DFT results

We ran transition-state theory on r²SCAN+rVV10 (no better than guessing on published processes) on the initial uptake of HfI4 with no inhibitor on bare C54-TiSi2(001) versus amorphous SiO2 with 4.1 OH per nm² (precursor at 10 Pa) (remark: this method missed its lab check on sticking probabilities; first steps on ideal surfaces, not a film's selectivity; one patch of a glass that a learned potential made; the reference surface relaxed to a lower form; the slab has a lower form; this approach missed its lab check on selectivity; uptake on TiSi2(001) may be too high) and found that its lg of the uptake rate on TiSi2(001) relative to that on SiO2, at 150 °C is 0.0, its lg of the uptake rate on TiSi2(001) relative to that on SiO2, at 250 °C is 0.0 and its lg of the uptake rate on TiSi2(001) relative to that on SiO2, at 350 °C is 0.0.

When thermal ALD of PtSi on Si-terminated PtSi(011) (axes b < a < c) from Pt(MeCp)(CH3)3, then Si3H8 (doses: 10 Pa for 2 s then 100 Pa for 10 s, with 5 s purges) is calculated with a mean-field microkinetic model on r²SCAN+rVV10//rev-vdW-DF2 (worse than guessing on published processes) (remark: this model missed its lab check; growth from the precursor alone may be false; the model has no sink for the precursor's carbon, so any that stays limits growth; saturation is unsure, as dense layers rebuild the surface; no growth of PtSi, with solid SiC favoured; that may be false, as this functional puts deposition too far uphill), the net Pt deposition per ALD cycle at 100 °C is 0.00 atoms/nm², the net Si deposition per ALD cycle at 100 °C is 0.00 atoms/nm², the net Pt deposition per ALD cycle at 200 °C is 0.00 atoms/nm², the net Si deposition per ALD cycle at 200 °C is 0.00 atoms/nm², the net Pt deposition per ALD cycle at 300 °C is 0.00 atoms/nm² and the net Si deposition per ALD cycle at 300 °C is 0.00 atoms/nm².